| formula | symmetry | system | theory | remark | result |
|---|---|---|---|---|---|
| 4H-SiC | P63mc | interstitial Ta, net spin 1 μB at charge +2 and 0 μB at charge +1 | DD-r²SCAN | from an extrapolated curve; such barriers missed their lab check, and real ones can be far lower | classical capture barrier from the configuration-coordinate curves (electron capture at charge +2) 1.35 eV; classical capture barrier from the configuration-coordinate curves (hole capture at charge +1) 1.92 eV |
| Sn-substituted brookite TiO2 (2 Sn replacing Ti per 8 formula units) | - | one quasi-random cell, stress-free, space group Pc | r²SCAN+rVV10 | not checked against measurements; the brookite cell's phonons weren't tested | shortest lattice constant 5.221 Å; middle lattice constant 5.512 Å; longest lattice constant 9.303 Å; volume per formula unit 33.46 Å³; largest displacement from an ideal site 0.10 Å |
| lutetium monosilicide (LuSi) | #63 | - | HSE06 hybrid DFT | not checked against measurements | Fermi surface area summed over both spins 19.1 Å⁻²; mean Fermi velocity 6.74 ×10⁵ m/s; density of states at the Fermi level 0.363 states/(eV atom) |
| OH-terminated amorphous SiO2 (4.1 OH nm⁻²) | - | reaction O-[C8H11O2Si]* + Hf(NMe2)4 → O-Hf(NMe2)3* + [C8H11O2Si]NMe2 (Hf(NMe2)4 = tetrakis(dimethylamido)hafnium) at a full inhibitor layer of trimethoxy(phenyl)silane (bound by SiPh(OMe)3 + H* → SiC8H11O2* + CH4O; 2.1 per nm²), less one molecule per cell,, 1.45 nm² cell, gas at 10 Pa | transition-state theory on optB88-vdW//r²SCAN+rVV10 | not checked against measurements; from a constrained structure, not a true saddle; one patch of a glass that a learned potential made; the reference layer relaxed to a lower form; the slab has a lower form; with estimated vibrations | log10 of the rate constant of the reaction from the adsorbed state in s⁻¹ (250 °C) -0.3 |
| freestanding (101)-oriented rutile TiO2 (P42/mnm) film 6 cation layers thick | - | bare | r²SCAN on r²SCAN+rVV10 geometries | not checked against measurements; these methods wrongly put other TiO2 phases below rutile | energy relative to the bulk rutile (P42/mnm) phase 322.0 meV per cation |
| amorphous indium zinc oxide with an atomic In:Zn ratio of 1:3 | - | O atom (bonded to 1 In and 3 Zn at 1.96 to 2.10 Å), defect-free, quenched sample 2 | r2SCAN meta-GGA | such values missed their lab check; a learned potential made the glass | quadrupole coupling C_Q of ¹⁷O 3.43 MHz; field-gradient asymmetry η 0.78 |
| two-atom system of uncharged Be and Au in free space | - | lowest electronic state found, relative to the separate atoms | scalar-relativistic PBE0 | not checked against measurements | interaction energy (0.45 Å apart) 701.8 eV; interaction energy (0.5 Å apart) 515.3 eV; interaction energy (0.6 Å apart) 294.5 eV; interaction energy (0.7 Å apart) 176.9 eV; interaction energy (0.8 Å apart) 108.6 eV; interaction energy (0.9 Å apart) 66.20 eV |
| InGaZnO4 (amorphous, low density, 5.53 g/cm³) | - | O atom (bonded to 1 In, 1 Ga and 2 Zn; 2.80 Å from the defect) at an O vacancy (charge 0; the missing O was bonded to 2 In and 1 Zn; nearest metals In at 1.6 Å, In at 1.9 Å, Zn at 3.4 Å, Zn at 3.4 Å and Zn at 3.5 Å) | r2SCAN meta-GGA | such values missed their lab check; a learned potential made the glass; the sign means little, as η is near 1 | quadrupole coupling C_Q of ¹⁷O -1.95 MHz; field-gradient asymmetry η 0.91 |